First-principles data

hydroxylated rutile SnO2(110), with 4.7 terminal OH and 4.7 bridging OH per nm², reaction O-SnBr3* + H2O → O-SnBr2(OH)* + HBr (co-reactant's ligand exchange; following O-H* + SnBr4 → O-SnBr3* + HBr; the grafted Sn is bonded to one O and one OH of the surface), 1.29 nm² cell
functional: transition-state theory on r2SCAN+rVV10
remark: this method missed its lab check on barriers; sensitive to the slab's thickness; the products lie above the transition state
log10(rate/s⁻¹) per free site from the gas at 1 Torr, 100 °C: 0.0
log10(rate/s⁻¹) per free site from the gas at 1 Torr, 200 °C: 0.3
log10(rate/s⁻¹) per free site from the gas at 1 Torr, 300 °C: 0.5
log10(rate/s⁻¹) per free site from the gas at 1 Torr, 400 °C: 0.7
log10(k/s⁻¹) from the adsorbed state at 100 °C: 2.0
log10(k/s⁻¹) from the adsorbed state at 200 °C: 4.2

Si(100)-(2×1):I with one I per dimer atom, etch step (*Si)2(*SiI)SiI + HCl(g) → (*Si)2SiICl + *SiHI (HCl breaking the Si-Si dimer bond), in-plane cell area of 1.18 nm²
functional: transition-state theory on RPBE//r2SCAN+rVV10
remark: r2SCAN+rVV10 missed its lab check on barriers; includes the strain of a crowded layer
log10(r/s⁻¹) for barrier crossing per vacant site from the gas at 1 Torr and 25 °C: -51.1
log10(r/s⁻¹) for barrier crossing per vacant site from the gas at 1 Torr and 250 °C: -28.1
log10(r/s⁻¹) for barrier crossing per vacant site from the gas at 1 Torr and 600 °C: -15.7

chlorine-covered germanium (001) 2×1 surface, reaction P(SiH3)3(g) + Cl* → P(SiH3)2* + SiH3Cl(g) (exchange with a surface group; the two bonds swap partners) at a surface Ge atom, surface supercell of 2.56 nm²
functional: transition-state theory on ωB97M-V//r2SCAN+rVV10 with a CCSD(T) cluster correction
remark: not checked against measurements
log10(rate/s⁻¹) per free site from the gas at 1 Torr, 300 °C: -3.0
log10(rate/s⁻¹) per free site from the gas at 1 Torr, 400 °C: -2.8
log10(rate/s⁻¹) per free site from the gas at 1 Torr, 500 °C: -2.6
log10(k/s⁻¹) from the adsorbed state at 300 °C: 5.8
log10(k/s⁻¹) from the adsorbed state at 400 °C: 6.6
log10(k/s⁻¹) from the adsorbed state at 500 °C: 7.1

bare anatase TiO2 (001) slab, etch step CCl4(g) → CCl3 (near the surface, with no covalent bond to it) + Cl (on 1 Ti), with the surface's Ti-O and Ti-O parted, where the CCl3 is held as a cation (CCl4 breaking its C-Cl bond), cell area 1.28 nm²
functional: transition-state theory on RPBE//r2SCAN+rVV10
remark: not checked against measurements; the saddle may be that of another motion; the surface is metastable, as it has a lower form
log10(rate/s⁻¹) per free site, from the gas at 1 Torr and 25 °C: -13.3
log10(rate/s⁻¹) per free site, from the gas at 1 Torr and 250 °C: -6.6
log10(rate/s⁻¹) per free site, from the gas at 1 Torr and 600 °C: -3.0

α-cristobalite SiO2(101) with a surface fluorine density of 4.9 nm⁻², etch step (*O)3SiF + H(g) → (*O)2SiF• + *OH (H• breaking the Si-O back bond, from the O side), in-plane cell area of 1.63 nm²
functional: transition-state theory on HSE06-D3(BJ)//r2SCAN+rVV10 with a ωB97M-V cluster correction
remark: r2SCAN+rVV10 missed its lab check on barriers; a lower path may exist; semilocal DFT tends to lower or remove radicals' barriers
log10(r/s⁻¹) for barrier crossing per vacant site from the gas at 1 Torr and 25 °C: -27.8
log10(r/s⁻¹) for barrier crossing per vacant site from the gas at 1 Torr and 250 °C: -13.6
log10(r/s⁻¹) for barrier crossing per vacant site from the gas at 1 Torr and 600 °C: -6.1

clean C(100)-(2×1) diamond with symmetric dimers, etch step CF4(g) → CF3 (on 1 C) + F (on 1 C) (CF4 breaking its C-F bond), in-plane cell area of 1.01 nm²
functional: transition-state theory on rev-vdW-DF2//r2SCAN+rVV10
remark: not checked against measurements; its electronic state is in doubt; r2SCAN+rVV10's magnetism here may be an artefact
log10(r/s⁻¹) for barrier crossing per vacant site from the gas at 1 Torr and 25 °C: -26.6
log10(r/s⁻¹) for barrier crossing per vacant site from the gas at 1 Torr and 250 °C: -13.7
log10(r/s⁻¹) for barrier crossing per vacant site from the gas at 1 Torr and 600 °C: -6.6
log10(k/s⁻¹) for barrier crossing from the adsorbed state at 25 °C: -18.7
log10(k/s⁻¹) for barrier crossing from the adsorbed state at 250 °C: -5.1

β-phase Si3N4(0001) at coverages of 6.0 NH2 nm⁻² and 6.0 NH nm⁻², reaction N-H* + InCp → N-In* + CpH (first ligand exchange), simulation cell of area 1.50 nm²
functional: transition-state theory on RPBE//r2SCAN+rVV10
remark: r2SCAN+rVV10 missed its lab check on barriers
log10(r/s⁻¹) per free site from the gas at 1 Torr and 100 °C: -21.4
log10(r/s⁻¹) per free site from the gas at 1 Torr and 200 °C: -16.6
log10(r/s⁻¹) per free site from the gas at 1 Torr and 300 °C: -13.5
log10(r/s⁻¹) per free site from the gas at 1 Torr and 400 °C: -11.3

amorphous HfO2 with 6.7 OH groups per square nanometer, reaction O-H* + ZnEt2 → O-ZnEt* + C2H6 (first ligand exchange), surface supercell of 1.19 nm²
functional: transition-state theory on r2SCAN+rVV10
remark: this method missed its lab check on barriers; one patch of a glass that a learned potential made
log10(rate/s⁻¹) per free site from the gas at 1 Torr, 300 °C: 4.2
log10(rate/s⁻¹) per free site from the gas at 1 Torr, 400 °C: 3.6
log10(k/s⁻¹) from the adsorbed state at 100 °C: 5.6
log10(k/s⁻¹) from the adsorbed state at 200 °C: 7.1
log10(k/s⁻¹) from the adsorbed state at 300 °C: 8.1
log10(k/s⁻¹) from the adsorbed state at 400 °C: 8.7

4H-SiC(0001), otherwise H-terminated, reaction H(g) + CH3* → CH2* + H2(g) (abstraction by a radical) at a surface Si atom, H on an adjacent Si, 0.98 nm² surface cell
functional: transition-state theory on ωB97M-V//r2SCAN+rVV10
remark: r2SCAN+rVV10 missed its lab check on barriers
log10(rate/s⁻¹) per free site from the gas at 1 Torr, 1100 °C: 3.4
log10(rate/s⁻¹) per free site from the gas at 1 Torr, 1350 °C: 3.7
log10(rate/s⁻¹) per free site from the gas at 1 Torr, 1600 °C: 3.9

AlN(10-10), with one NH2 on each top Al and one H on each top N, reaction N-AlMe(OiPr)* + N2H4 → N-Al(OiPr)(NHNH2)* + CH4 (co-reactant's ligand exchange; following N-H* + AlMe2(OiPr) → N-AlMe(OiPr)* + CH4; the grafted Al is bonded to one N and one NH2 of the surface), 0.93 nm² cell
functional: transition-state theory on ωB97M-V//r2SCAN+rVV10
remark: r2SCAN+rVV10 missed its lab check on barriers; a higher saddle may lie on the way; a lower path may exist
log10(rate/s⁻¹) per free site from the gas at 1 Torr, 100 °C: -14.6
log10(rate/s⁻¹) per free site from the gas at 1 Torr, 200 °C: -11.1
log10(rate/s⁻¹) per free site from the gas at 1 Torr, 300 °C: -8.7
log10(rate/s⁻¹) per free site from the gas at 1 Torr, 400 °C: -7.1
log10(k/s⁻¹) from the adsorbed state at 100 °C: -10.5
log10(k/s⁻¹) from the adsorbed state at 200 °C: -5.6

hydrogen-covered germanium (001) 2×1 surface, reaction BCl3(g) + H* → BCl2* + HCl(g) (exchange with a surface group; the two bonds swap partners) at a surface Sn atom next to Ge, surface supercell of 2.56 nm²
functional: transition-state theory on r2SCAN+rVV10
remark: not checked against measurements
log10(rate/s⁻¹) per free site from the gas at 1 Torr, 300 °C: -7.1
log10(rate/s⁻¹) per free site from the gas at 1 Torr, 400 °C: -5.7
log10(rate/s⁻¹) per free site from the gas at 1 Torr, 500 °C: -4.6
log10(k/s⁻¹) from the adsorbed state at 300 °C: 1.2
log10(k/s⁻¹) from the adsorbed state at 400 °C: 3.0
log10(k/s⁻¹) from the adsorbed state at 500 °C: 4.3

bare GaSb(110), reaction NH3(g) → NH2* + H* (dissociative adsorption; NH2 goes to the Ga atom and H to the Sb atom) at two bonded surface atoms (bare Ga and bare Sb), surface supercell of 1.58 nm²
functional: transition-state theory on ωB97M-V//r2SCAN+rVV10
remark: r2SCAN+rVV10 missed its lab check on barriers
log10(rate/s⁻¹) per free site from the gas at 1 Torr, 400 °C: -4.2
log10(rate/s⁻¹) per free site from the gas at 1 Torr, 550 °C: -2.8
log10(rate/s⁻¹) per free site from the gas at 1 Torr, 700 °C: -1.8
log10(k/s⁻¹) from the adsorbed state at 400 °C: -2.1
log10(k/s⁻¹) from the adsorbed state at 550 °C: 0.7
log10(k/s⁻¹) from the adsorbed state at 700 °C: 2.8